Simulation summary

At the rev-vdW-DF2 level, SiHN(CH₃)₂* → SiN(CH₃)₂* + H* on Mo(321) shows a breaking Si-H bond distance at the TS of 2.05 Å, a transition-state imaginary-mode wavenumber with immobile slab atoms, sign dropped of 595 cm⁻¹, a net Bader charge of the adsorbate at the transition state of -0.57 e and a ΔZPE‡ (forward) of -0.06 eV.